Computed values

H-Ge(111) with one Ge-H bond on each topmost Ge atom, recoil ejection of GeH from the surface, kick along the outward normal to the group GeH as a whole, which has 3 Ge-Ge bonds to the surface and whose Ge lies 1.55 Å below the highest atom, 1.25 nm² cell at 0 K, one trajectory after a recoil of 7.214 eV | r2SCAN molecular dynamics | force pulling the GeH back (at 13.56 fs): 3.19 eV/Å | force pulling the GeH back (at 26.65 fs): 4.18 eV/Å | force pulling the GeH back (at 42.05 fs): 3.31 eV/Å | force pulling the GeH back (at 63.59 fs): 1.57 eV/Å | force pulling the GeH back (at 92.33 fs): 1.00 eV/Å | force pulling the GeH back (at 129.98 fs): 0.07 eV/Å